DFT results

[DFT-r2SCAN] Mg6SeSTe4 (Cm, No. 8): mean Se–neighbor distance (6 nearest neighbors) = 2.810 Å, mean S–neighbor distance (6 nearest neighbors) = 2.745 Å